DFT results

We ran r²SCAN+U+rVV10 on HgCo12Si16O41Cl8 (Cm) (remark: the magnetic order is undecided) and found that its maximum magnetic moment on an individual atom is 2.60 μ_B, its volume magnetization μ_0M is 0.40 T and its energy change from FM to the most stable non-FM ordering is 0.0 meV per magnetic atom.

We ran DFT-r2SCAN on Zr3Ta6PbSnC7 (P3m1, trigonal) (remark: the magnetic order is undecided) and found that its maximum magnetic moment on an individual atom is 0.07 μ_B, its volume magnetization μ_0M is 0.02 T and its abs((N_↑ − N_↓)/(N_↑ + N_↓)) at E_F is 9 %.

We ran DFT-r2SCAN on MnCo5Ga6 (Immm, orthorhombic) and found that its maximum magnetic moment on an individual atom is 3.36 μ_B, its volume magnetization μ_0M is 0.00 T, its abs((N_↑ − N_↓)/(N_↑ + N_↓)) at E_F is 0.00 % and its energy change from FM to the most stable non-FM ordering is -17 meV per magnetic atom.

When NiPdBe (P4/nmm) is calculated with r²SCAN+rVV10 (remark: the magnetic order is undecided), the maximum magnetic moment on an individual atom is 0.22 μ_B, the volume magnetization μ_0M is 0.06 T, the abs((N_↑ − N_↓)/(N_↑ + N_↓)) at E_F is 22 % and the energy change from FM to the most stable non-FM ordering is 3 meV per magnetic atom.